First-principles data

With mBEEF, we obtain for CaAu₂GeS₂Se₂ (P2₁2₁2) a directionally averaged hole effective mass (harmonic mean) of 0.682 m0.